Calculated properties

low-density non-crystalline InGaZnO4 (mass density 5.24 g/cm³), Zn atom (bonded to 5 O; 3.21 Å from the defect) at an O vacancy holding one H (charge -1; as H on metal; the missing O was bonded to 1 Ga and 2 Zn; nearest metals Zn at 1.3 Å, Zn at 1.6 Å, Ga at 1.7 Å, In at 3.1 Å and Zn at 3.5 Å)
functional: HSE06 on r2SCAN geometries
remark: such values missed their lab check; a learned potential made the glass; metals trap two of the electrons, and in HSE06 such forms are almost never as stable as charge +1
⁶⁷Zn quadrupole coupling constant (C_Q): -12.2 MHz